aqueous species Co(NH3)4(OH)(H2O)²⁺, six-coordinate octahedral, total spin 0 / B3LYP-D4/C-PCM with no outer waters / d(O–H) of the most positively charged hydrogen 0.973 Å / zero-point energy correction 521.5 kJ mol⁻¹ / coordination number of cobalt 6
Ni(C5H10NO2S)(H2O)3⁺ (aq), octahedral, triplet, ligand bound by 1 amine N, 1 carboxyl O and 1 thioether S; ligand, in any protonation state: L-methioninate / B3LYP-D4/C-PCM with no outer waters / d(O–H) of the most positively charged hydrogen 0.971 Å / zero-point energy correction 608.2 kJ mol⁻¹ / coordination number of nickel 6